Computed values

Calculations on SrTeSe (Cc) with HSEsol (remark: doubtful: it includes the strain energy of another functional's geometry) yield a mixing enthalpy with respect to C2/c SrSe$_2$ and C2/c SrTe$_2$ of 21.07 meV per atom.